Compound  Case  Functional  Remark  Distance from the attacked Zn to the leaving O [Å]  Distance from the attacked Zn to the molecule's O [Å]  Distance from the molecule's O to the transferred H [Å]  Distance from the leaving O to the transferred H [Å]
Zn2SiO4 (amorphous)  reaction Zn-O + CH3OH → Zn-OCH3 + H-O of one molecule with one Zn-O bond, at one 1.94 Å bond picked for a low transition state, with the attacked Zn bonded to 4 O, and the leaving O to 1 Si and 2 Zn at angles of 91° and 164° to the bond, at the transition state  r2SCAN+rVV10  a learned potential made the glass; other bonds change too; the attacked bond doesn't fully break  2.14  2.39  1.40  1.08